{"formula": "Hf3CoAl3Si2", "sg": "P-62m", "xc": "DFT-r2SCAN", "perceptual lightness L*": 78, "a*": 0.00, "CIELAB yellow-blue coordinate b*": 2, "chroma (C*_ab)": 2}
{"formula": "Mg2TiO2(BO3)", "sg": "Pbam", "xc": "r2SCAN+U", "average QTAIM charge of Mg [e]": 1.76, "average QTAIM charge of Ti [e]": 2.03, "average QTAIM charge of B [e]": 2.41, "average QTAIM charge of O [e]": -1.59}
{"formula": "PdAgSb4", "sg": "P2_1/c", "xc": "DFT-r2SCAN", "average QTAIM charge of Pd [e]": -0.53, "average QTAIM charge of Ag [e]": -0.23, "average QTAIM charge of Sb [e]": 0.19}
{"formula": "SrCo2GaN", "sg": "Cmcm", "xc": "DFT-r2SCAN", "elastic constant C11 [GPa]": 153, "elastic constant C12 [GPa]": 41.2, "elastic constant C13 [GPa]": 84.3, "elastic constant C22 [GPa]": 193, "elastic constant C23 [GPa]": 45.8, "elastic constant C33 [GPa]": 184}
{"formula": "RbAg2BiBr6", "sg": "R3", "xc": "r2SCAN+rVV10 shifted to the HSE06 gap", "direct optical absorption onset E_onset at 1 μm⁻¹ [eV]": 3.50, "calculated absorption onset energy minus bandgap [eV]": 0.35, "direct optical absorption onset E_onset at 10 μm⁻¹ [eV]": 3.82, "α_direct at λ = 589 nm [per μm]": 0.00, "ideal solar conversion efficiency of a 0.5 micron thick PV cell without phonon-assisted absorption [%]": 1.6}
{"formula": "RbNa2Au3As2", "sg": "R-3m", "xc": "DFT-HSE06", "calculated bandgap [eV]": 0.6}
{"formula": "Y2Co3Sn5", "sg": "Cmc2_1", "xc": "DFT-r2SCAN", "average volume per atom [Å³ per atom]": 20}
{"formula": "La2OsO5", "sg": "I4/m", "xc": "DFT-HSE06", "highest Os on-site moment magnitude within atom-centered spheres [Bohr magnetons]": 0.66}